* cleavage of the SiF₂-Si back bond (the Si-Si bond) by aqueous F⁻ and NH₄⁺ on an edge of a ten-atom Si cluster capped with H, representing a Si(100) face, 3 additional explicit water molecules, 1 M preassociated etchant, associative pathway: LC-ωPBE-D3(BJ)/SMD//B3LYP-D4 (remark: this method missed its lab check; no saddle was found, so a constrained structure stands in for it; in ωB97M-V/SMD it lies below a neighboring minimum, so is no barrier from that side) G(TS2) − G(separated reactants) for the Si–Si bond-breaking step at 25 °C 56.1 kJ mol⁻¹